Computed values

With PET-OMat-S (machine-learned potential), we obtain for a neutral Na vacancy (site 1 of 2) in rhombohedral Na$_{2}$PbCdCl$_{6}$ (#146) (30 atoms per supercell, pure elements as reference) a formation energy of 3.92 eV.
With BLYP, we obtain for a neutral Ti vacancy in trigonal Ba$_{3}$Ti$_{2}$MnO$_{9}$ (#164) (30 atoms per supercell, pure elements as reference) (remark: doubtful: it includes the strain energy of another functional's geometry) a formation energy of 12.43 eV.